DFT results

Task: estimate the PET-OMAD-S+D3(BJ) (machine-learned potential) result for rhombohedral TlGaSeTe (R3m).
Answer: volume 27.9 Å³/atom